Q: What does DFT-PBEsol give for ZnHg2SeTe2 (Imm2) (-2.4% uniaxial strain along [100])?
A: The energy relative to the unstrained cell is 2.611 meV/atom and the uniaxial stress, positive in tension is -1.156 GPa.

Task: estimate the MACE-MPA-0 (machine-learned potential) result for cubic sodium antimonide (-1% uniaxial strain along [001]).
Answer: energy relative to the unstrained cell 0.040 meV/atom and uniaxial stress, positive in tension -0.049 GPa

Q: What does DFT-PBEsol give for MgHgSe2 (I-42d) (-1% uniaxial strain along [001])?
A: The energy relative to the unstrained cell is 0.204 meV/atom and the uniaxial stress, positive in tension is -0.235 GPa.

Q: What does DFT-PBEsol give for CsIF6 (cesium hexafluoroiodate(V)) (R-3) (+2% biaxial strain in the (10-10) plane)?
A: The energy relative to the unstrained cell is 0.930 meV/atom and the mean in-plane stress, positive in tension is 0.391 GPa.

Task: estimate the PET-OMat-S (machine-learned potential) result for ordered Al1.5Ga0.5SbBi (Fmm2) (-1% uniaxial strain along [010]).
Answer: energy relative to the unstrained cell 0.703 meV/atom and uniaxial stress, positive in tension -0.702 GPa

Q: What does hybrid DFT (HSE06) give for cubic titanium(IV) sulfide (Fd-3m) (-2.25% biaxial strain in the (110) plane, other dimensions held)?
A: The energy relative to the unstrained cell is 9.714 meV/atom and the mean in-plane stress, positive in tension is -3.083 GPa.

Task: estimate the PET-OMat-S (machine-learned potential) result for MnP-type nickel monosilicide (Pnma) (+1.5% biaxial strain in the (001) plane).
Answer: energy relative to the unstrained cell 3.894 meV/atom and mean in-plane stress, positive in tension 3.333 GPa

Task: estimate the DFT (r2SCAN) result for tetragonal PTO (P4mm) (+1.5% shear strain between [110] and [001]).
Answer: energy relative to the unstrained cell 0.479 meV/atom and shear stress 0.773 GPa

Task: estimate the MACE-MPA-0 (machine-learned potential) result for AlCo2Si (Fm-3m) (+1.6% biaxial strain in the (110) plane, other dimensions held).
Answer: energy relative to the unstrained cell 8.712 meV/atom and mean in-plane stress, positive in tension 7.611 GPa

Q: What does r2SCAN+SOC give for HgMoO4 (mercury(II) molybdate) (C2/c) (-2.4% biaxial strain in the (100) plane)?
A: The energy relative to the unstrained cell is 4.622 meV/atom and the mean in-plane stress, positive in tension is -2.342 GPa.

Task: estimate the mBEEF result for MgLiH3 (R3c) (+1.5% shear strain between [11-20] and [1-100]).
Answer: energy relative to the unstrained cell 0.278 meV/atom and shear stress 0.585 GPa

Task: estimate the DFT (r2SCAN) result for GaIn2N3 (P-3m1) (-1.5% uniaxial strain along [0001]).
Answer: energy relative to the unstrained cell 3.209 meV/atom and uniaxial stress, positive in tension -5.703 GPa

Task: estimate the DFT (r2SCAN) result for Ag3PS4 (Pmn21) (-1% biaxial strain in the (100) plane).
Answer: energy relative to the unstrained cell 0.969 meV/atom and mean in-plane stress, positive in tension -0.727 GPa

Task: estimate the PET-MAD-S 1.6 (machine-learned potential) result for ordered AlAs0.2Sb0.8 (R3m) (-2.4% biaxial strain in the (0001) plane).
Answer: energy relative to the unstrained cell 12.45 meV/atom and mean in-plane stress, positive in tension -3.020 GPa

Task: estimate the PET-MAD-S 1.6 (machine-learned potential) result for CuBa2O3 (Immm) (-0.5% uniaxial strain along [001]).
Answer: energy relative to the unstrained cell 0.142 meV/atom and uniaxial stress, positive in tension -0.549 GPa

Q: What does DFT (r2SCAN) give for corundum-type gallium(III) oxide (+3% biaxial strain in the (10-10) plane)?
A: The energy relative to the unstrained cell is 20.24 meV/atom and the mean in-plane stress, positive in tension is 10.91 GPa.

Q: What does DFT (LDA) give for AlNaSe2 (C2/c) (+1.6% biaxial strain in the (001) plane, other dimensions held) (remark: doubtful: it relaxed to a cell whose proportions differ from the given one's by over 8%)?
A: The energy relative to the unstrained cell is 1.932 meV/atom and the mean in-plane stress, positive in tension is 0.767 GPa.

Q: What does MACE-MPA-0 (machine-learned potential) give for Hg3BeTeS3 (R3m) (-1.6% uniaxial strain along [1-100])?
A: The energy relative to the unstrained cell is 0.910 meV/atom and the uniaxial stress, positive in tension is -0.696 GPa.

Q: What does DFT (r2SCAN) give for TiSiC2 (P-4m2) (+2% uniaxial strain along [001], other dimensions held)?
A: The energy relative to the unstrained cell is 4.559 meV/atom and the uniaxial stress, positive in tension is 6.351 GPa.

Q: What does rVV10 give for ordered SnPbSTe0.5Se0.5 (Pm) (+2.4% uniaxial strain along [100], other dimensions held)?
A: The energy relative to the unstrained cell is 1.992 meV/atom and the uniaxial stress, positive in tension is 0.856 GPa.

Task: estimate the DFT (r2SCAN) result for n = 3 Ruddlesden–Popper Ti3Sr4O10 (+1.6% biaxial strain in the (110) plane).
Answer: energy relative to the unstrained cell 6.487 meV/atom and mean in-plane stress, positive in tension 4.992 GPa

Q: What does PET-MAD-S 1.6 (machine-learned potential) give for ordered Sc0.5Al0.5N (P3m1) (+1% biaxial strain in the (11-20) plane)?
A: The energy relative to the unstrained cell is 2.173 meV/atom and the mean in-plane stress, positive in tension is 2.785 GPa.

Task: estimate the DFT-PBEsol result for antiperovskite SnSr3O (-2.4% biaxial strain in the (001) plane).
Answer: energy relative to the unstrained cell 11.25 meV/atom and mean in-plane stress, positive in tension -3.007 GPa

Task: estimate the DFT-PBEsol result for ordered Mg0.25Zn0.25Cd0.5Te (Cm) (+3% biaxial strain in the (010) plane, other dimensions held).
Answer: energy relative to the unstrained cell 16.36 meV/atom and mean in-plane stress, positive in tension 2.539 GPa